Simulation summary

At the PBEsol level, Al1 Sn4 (space group Ccce) shows a lattice constant a of 6.338 Å, a lattice constant b of 12.18 Å, a lattice constant c of 6.613 Å, a density of 6.530 g/cm³, a mean distance to the nearest neighbour of 2.912 Å and a shortest distance between two atoms of 2.912 Å.
According to r²SCAN, the point defect Zr_Hf in Al2 Hf1 Ti1 (space group P4/mmm) (1 in every 8 substituted) has a lattice constant a of 4.100 Å, a lattice constant c of 4.142 Å, a mean distance from the doped site to its 12 nearest neighbours of 2.919 Å and a change in volume per atom of 0.234 %.
According to r²SCAN, the point defect Ni_Pt (4-fold site) in Ag1 Pt3 Sn4 Sr2 (space group P-4m2) (1 in every 12 substituted) has a lattice constant a of 4.675 Å, a lattice constant c of 10.73 Å, a mean distance from the doped site to its 4 nearest neighbours of 2.627 Å and a change in volume per atom of -0.558 %.
According to r²SCAN, Au1 Cu1 In2 Sn4 (space group P2/m) has a lattice constant a of 5.872 Å, a lattice constant b of 4.334 Å, a lattice constant c of 7.843 Å, a density of 8.030 g/cm³, a mean distance to the nearest neighbour of 2.763 Å and a mean distance from Au to its 8 nearest neighbours of 2.879 Å.
According to r²SCAN, Sn substituting for Si (site 1 of 4) in Ge5Si7 (space group P-4m2) (1 in 28) has a lattice constant a of 3.929 Å, a lattice constant c of 16.62 Å, a mean distance from the doped site to its 4 nearest neighbours of 2.565 Å and a change in volume per atom of 1.244 %.
According to r²SCAN, the point defect Ag_Cu (site 1 of 2) in Al1 Cu4 Ga3 O8 (space group P2/m) (1 in every 8 substituted) has a lattice constant a of 5.096 Å, a lattice constant b of 2.938 Å, a lattice constant c of 11.52 Å, a mean distance from the doped site to its 2 nearest neighbours of 2.024 Å and a change in volume per atom of 1.285 %.
At the r²SCAN level, the point defect Cs_Rb in C1 Cd1 F1 O3 Rb1 (space group P-6c2) (1 in every 6 substituted) shows a lattice constant a of 5.245 Å, a lattice constant c of 9.158 Å, a mean distance from the doped site to its 9 nearest neighbours of 3.037 Å and a change in volume per atom of 1.369 %.
According to r²SCAN, C4 Ru1 Sr3 (space group C2/m) has a lattice constant a of 16.50 Å, a lattice constant b of 3.812 Å, a lattice constant c of 4.840 Å, a density of 4.587 g/cm³, a mean distance to the nearest neighbour of 1.928 Å and a β of the conventional cell of 101.5 °.
At the r²SCAN level, perovskite CsCaH3 (space group Pm-3m) shows a lattice constant a of 4.608 Å. In experiments on it, a = 4.617 Å (cubic perovskite, 298 K, XRD).
At the HSE06 level, Cd1 Pb2 S3 (space group Cmcm) shows a lattice constant a of 5.887 Å, a lattice constant b of 17.08 Å, a lattice constant c of 5.902 Å, a density of 6.971 g/cm³, a mean distance to the nearest neighbour of 2.701 Å and a shortest distance between two atoms of 2.581 Å.
At the r²SCAN level, the point defect Co_Ir in Ag1 Ir1 Sc2 (space group P4/mmm) (1 in every 8 substituted) shows a lattice constant a of 4.707 Å, a lattice constant c of 3.228 Å, a mean distance from the doped site to its 14 nearest neighbours of 3.028 Å and a change in volume per atom of -0.344 %.
According to PBEsol, Fe5 Ge3 Mn1 (space group P-31m) has a lattice constant a of 6.904 Å and a lattice constant c of 4.912 Å.
According to r²SCAN, the point defect Mo_Nb (site 3 of 4) in Ir1 Nb4 Pd3 Si4 (space group Pm) (1 in every 8 substituted) has a lattice constant a of 6.427 Å, a lattice constant b of 3.767 Å, a lattice constant c of 7.387 Å, a mean distance from the doped site to its 13 nearest neighbours of 2.876 Å and a change in volume per atom of -0.591 %.
At the r²SCAN level, Ga4 Rh5 Ta1 (space group P4/mmm) shows a lattice constant a of 2.938 Å and a lattice constant c of 16.11 Å.
At the r²SCAN level, Rh substituting for Pd (site 1 of 7) in Pd14ZnAs (space group Amm2) (1 in 28) shows a lattice constant a of 8.943 Å, a lattice constant b of 5.730 Å, a lattice constant c of 9.278 Å, a mean distance from the doped site to its 12 nearest neighbours of 2.786 Å and a change in volume per atom of -0.351 %.
According to r²SCAN, Pt substituting for Ag (12-fold site) in Ag2Cu3Al5 (space group Cm) (25% Pt) has a lattice constant a of 12.36 Å, a lattice constant b of 4.151 Å, a lattice constant c of 7.142 Å, a mean distance from the doped site to its 12 nearest neighbours of 2.733 Å and a change in volume per atom of -1.210 %.
At the r²SCAN level, F6 Ge1 Hg1 (space group R-3) shows a lattice constant a of 5.107 Å and a lattice constant c of 14.24 Å.
At the r²SCAN level, Ga1 Hf1 Ru1 (space group P-62m) shows a lattice constant a of 7.034 Å, a lattice constant c of 3.367 Å, a density of 12.06 g/cm³, a mean distance to the nearest neighbour of 2.599 Å and a shortest distance between two atoms of 2.483 Å.
According to PBEsol, Bi1 Li1 (space group P4/mmm) has a lattice constant a of 3.331 Å, a lattice constant c of 4.164 Å, a density of 7.762 g/cm³, a mean distance to the nearest neighbour of 3.143 Å and a shortest distance between two atoms of 3.143 Å. In the lab, Bi1 Li1 (P4/mmm) shows a = 3.368, c = 4.256 Å (tetragonal) and a density of 7.43 g/cm³ (tetragonal, X-ray).
According to r²SCAN, the point defect F_S (next to 4 Zn) in Cd1 S2 Se3 Zn4 (space group Imm2) (1 in every 6 substituted) has a lattice constant a of 3.987 Å, a lattice constant b of 4.011 Å, a lattice constant c of 27.94 Å, a mean distance from the doped site to its 4 nearest neighbours of 2.425 Å and a change in volume per atom of -0.928 %.
According to r²SCAN, Ag3 Al2 Ga1 (space group Pmmn) has a lattice constant a of 4.728 Å, a lattice constant b of 8.770 Å and a lattice constant c of 4.777 Å.
At the PBEsol level, Ca2 I2 Li1 N2 Na3 (space group Fmmm) shows a lattice constant a of 8.984 Å, a lattice constant b of 9.445 Å and a lattice constant c of 9.897 Å.
At the rev-vdW-DF2 level, Hf1 Se4 Sn1 (space group P-3m1) shows a lattice constant a of 3.799 Å and a lattice constant c of 12.34 Å.
At the r²SCAN level, TaPt14Cu (space group P4/mmm) shows a lattice constant a of 5.538 Å and a lattice constant c of 7.921 Å.